DFT results

MoxW1−xTe2 (x = 0.25)/MoSi2N4 heterobilayer; r²SCAN+rVV10; adhesion energy 18.5 meV/Å^2; separation between the two sheets 3.60 Å; dipole-induced potential step at the interface 0.150 eV
BeCdSn2P4 [I-4]; HSE; calculated bandgap 1.6 eV
P63/mmc Zr(0001) on I41/amd NbBO4(100); r²SCAN+rVV10; shortest film–substrate distance 2.22 Å; interfacial dipole shift -0.529 eV
F-43m AlP(110) on R-3 MnTiO3(01-12); r²SCAN+rVV10; separation work 1.18 J/m²; shortest film–substrate distance 1.75 Å; interfacial dipole shift 1.41 eV
Rb2PtC2(10-10) (P-3m1) on top of BeO(10-10) (P63mc); r²SCAN+rVV10; separation work 0.245 J/m²; shortest film–substrate distance 2.87 Å; interfacial dipole shift -0.533 eV
zinc-blende CdSe [F-43m]; an estimate of the branch point (r²SCAN+rVV10); branch-point energy E_BP above the valence-band edge 1.25 eV
Sr2Ge(100) (Pnma) contacted by Cu(100) (Fm-3m), coincidence cell 3; r²SCAN+rVV10 with HSE06 band edges (remark: this method failed a lab check: a barrier's change between two metals on one substrate); n-type barrier height 0.215 eV; p-type barrier height 0.568 eV
TlLaF4 [P4/mmm, #123]; r²SCAN; total magnetic moment per atom 0.0 μB/atom
Fe10AlB3 [Fm-3m, #225]; r²SCAN; V/N 11 Å³/atom
MgSe(100) (Fm-3m) grown on CdCN2(01-12) (R-3m), coincidence cell 2; r²SCAN+rVV10 with HSE06 band edges; E_v(MgSe) - E_v(CdCN2) 0.812 eV; E_c(MgSe) - E_c(CdCN2) -0.249 eV
Sr2Si(001) (Pnma) on top of CdP2(100) (Pna21); r²SCAN+rVV10; separation work 1.08 J/m²; shortest film–substrate distance 2.58 Å; interfacial dipole shift -1.52 eV
HfGeTe4(010) (Cmc21) grown on Si(100) (Fd-3m), coincidence cell 3; r²SCAN+rVV10 with HSE06 band edges; E_v(HfGeTe4) - E_v(Si) 0.0408 eV; E_c(HfGeTe4) - E_c(Si) -0.423 eV
TeO2(101) (P41212) on top of WSe2(0001) (P63/mmc); r²SCAN+rVV10; separation work 0.274 J/m²; shortest film–substrate distance 3.32 Å; interfacial dipole shift 0.0504 eV
Te(10-10) (P3121) on top of PbS(100) (Fm-3m); r²SCAN+rVV10; separation work 0.361 J/m²; shortest film–substrate distance 3.28 Å; interfacial dipole shift 0.179 eV
Zr(10-11) (P63/mmc) on top of Na(110) (Im-3m); r²SCAN+rVV10; separation work 1.24 J/m²; shortest film–substrate distance 3.28 Å; contact potential difference Φ(Zr) − Φ(Na) 0.823 eV
NaInSe2(01-12) (R-3m) on top of Cu2ZnSnS4(001) (I-4); r²SCAN+rVV10; separation work 0.651 J/m²; shortest film–substrate distance 2.49 Å; interfacial dipole shift -0.350 eV